Computed values

## hexagonal La3ZnAl3Si2 (space group P-62m, No. 189), (10-10) surface, thickness t = 12.5 Å
r2SCAN+SOC results
electronic density of states near the Fermi level (within about 0.2 eV): 0.325 states/eV per atom